Simulation summary

optB86b-vdW predicts that multilayer MoS2 (N = 5) with layer sequence AbA BcB AbA CaC AcA (registry given bottom first, anions in caps) (remark: not checked against measurements) has a valence band maximum relative to the vacuum above of -5.429 eV and a conduction band minimum relative to the vacuum above of -4.486 eV.

rev-vdW-DF2 predicts that parallel-stacked bilayer WSe2 in AbA BcB registry (anion sites in capitals, lowest plane first, at a biaxial strain of -1%) (remark: not checked against measurements) has a valence band maximum relative to the vacuum above of -5.282 eV and a conduction band minimum relative to the vacuum above of -3.926 eV.

DFT (LDA) gives a 5-layer stack of BN in Ab Bc Ca Bc Ab stacking (registry given bottom first, anions in caps) (remark: not checked against measurements) a valence band maximum relative to the vacuum above of -6.137 eV and a conduction band minimum relative to the vacuum above of -2.151 eV.

optB86b-vdW predicts that a 4-monolayer WS2 film stacked AbA, CaC, BcB, CbC from bottom to top (registry given bottom first, anions in caps) (remark: not checked against measurements) has a valence band maximum relative to the vacuum above of -5.309 eV and a conduction band minimum relative to the vacuum above of -4.178 eV.

DFT-PBEsol predicts that ML α-In2Se3 (+2% in-plane biaxial strain, relaxed starting from a polar phase, metal coordination number 4 in the lower sublayer and 6 in the upper) (remark: not checked against measurements) has a valence band maximum relative to the vacuum above of -6.439 eV and a conduction band minimum relative to the vacuum above of -5.713 eV.

DFT-r2SCAN gives single-layer Ga2S3 with an α-In2Se3-type structure (-4% in-plane biaxial strain, relaxed starting from a polar phase, metal coordination number 4 in the lower sublayer and 6 in the upper) (remark: not checked against measurements) a valence band maximum relative to the vacuum above of -6.837 eV and a conduction band minimum relative to the vacuum above of -4.830 eV.